DFT results

* SrSnBr4 [P2/m]: r2SCAN+rVV10 energy of formation -1.6 eV/atom
* RaYbAgS<sub>3</sub> [C2/m, monoclinic]: DFT (r2SCAN) site moments (Ag) 0.07 μB, site moments (Yb) 0.64 μB
* BaCuCrF7 [C2]: hybrid DFT (HSE06) calculated least direct gap 4.34 eV
* BaPtZn<sub>2</sub>Ga [Imm2, orthorhombic]: DFT (r2SCAN) absorption of a small sphere in water (400 to 700 nm) 24 μm²/μm³, absorption of a small sphere in water (700 to 1350 nm) 4.0 μm²/μm³
* YPt<sub>2</sub>Si<sub>2</sub> [Fmmm, orthorhombic]: DFT (r2SCAN) reflectance (450 nm) 47 %, reflectance (550 nm) 51 %, reflectance (633 nm) 53 %, reflectance (650 nm) 54 %
* Zr<sub>5</sub>CdPb<sub>3</sub> [P6<sub>3</sub>/mcm, hexagonal]: DFT (r2SCAN) permittivity at 633 nm (ε1) 3.7, permittivity at 633 nm (ε2) 19
* CsMg<sub>2</sub>P<sub>3</sub>O<sub>10</sub> [Pbcn, orthorhombic]: hybrid DFT (HSE06) calculated band gap 6.8 eV
* Ba<sub>2</sub>AsS<sub>3</sub>Cl [Pnma, orthorhombic]: r2SCAN+rVV10 energy of formation -1.9 eV/atom
* K<sub>2</sub>AgNbS<sub>4</sub> [Fddd, orthorhombic]: r2SCAN+rVV10 hole mass (along a) 0.88 m_e, hole mass (along b) 2.0 m_e, hole mass (along c) 3.3 m_e
* CoInAs [Pmn2<sub>1</sub>, orthorhombic]: DFT (r2SCAN) plasma frequency 3.05 eV, rms Fermi velocity 3.98 ×10⁵ m/s, resistivity times mean free path 25.7 ×10⁻¹⁶ Ω m², lowest plasma frequency 1.68 eV, highest plasma frequency 4.59 eV, resistivity times mean free path along best axis 13.2 ×10⁻¹⁶ Ω m²
* YNi<sub>5</sub>Al<sub>7</sub> [Imm2, orthorhombic]: DFT (r2SCAN) interband ε2 (0.5 eV) 112, interband ε2 (0.75 eV) 63, interband ε2 (1 eV) 45, interband ε2 (1.25 eV) 34, interband ε2 (1.5 eV) 24, interband ε2 (2 eV) 16
* AgVO(AsO<sub>4</sub>) [C2/c, monoclinic]: r2SCAN+U mean electron mass 1.70 m_e